Simulation summary

MnFeCoPd8 (space group Cm) | PBEsol (remark: doubtful) | net magnetic moment μ 1.02 μ_B/atom
Ag3AsS4 (space group Pmn21), Ta substituting for Ag (site 2 of 2), 1 in 12 | HISS (remark: doubtful) | calculated max. energy gap near EF 0.919 eV
Zr3TiC2Sn2 (space group P3m1) | optB88-vdW | DOS within ~0.4 eV of EF 0.442 states/eV per atom
Cs2KI3, (11-20)-oriented slab, about 10 Å thick ({110} on the underlying cubic axes) | HSE06 | calculated energy gap 4.51 eV
tetragonal Al8NP7 (space group P-4m2, #115), neutral O at an interstitial site, 64-atom cell, from the pure elements | LDA (remark: doubtful: it includes the strain energy of another functional's geometry) | energy of formation -2.71 eV
orthorhombic Bi2OS2 (space group Ibam, #72), Pb-for-Bi substitution, 1 in 12 | LDA (remark: doubtful: it includes the strain energy of another functional's geometry) | substitutional energy 0.71 eV
rutile GeO2 (space group P42/mnm), (100) surface, 11.1 Å film | r2SCAN | surface energy σ 1.23 J/m2
tetragonal MgNi2P2 (space group I4/mmm, #139), (100) surface, 9.6 Å film | LDA | work function Φ 4.71 eV
HfTiTe4 (space group P2/m), sheet, 2 layers | optB86b-vdW | DOS within ~0.2 eV of EF 0.325 states/eV per atom
monoclinic BaH4O2Br2 (space group C2/c, #15), N-for-O substitution, 1 in 16 | r2SCAN+D3(BJ) | substitutional energy 4.34 eV
AuAg14Zn (space group Amm2), neutral Zn-on-Ag antisite (site 1 of 7), 32-atom cell, from the pure elements | HSE06 (remark: doubtful: it includes the strain energy of another functional's geometry) | energy of formation -0.20 eV
Mn2VPO7 (space group Cm), Zn substituting for Mn, 1 in 8 | HSE06 | calculated max. energy gap near EF 2.057 eV | calculated highest occupied to lowest unoccupied eigenvalue gap 2.057 eV | net magnetic moment of the simulation cell (spin only) 35 μB | largest local spin magnetic moment μ_spin 4.545 μB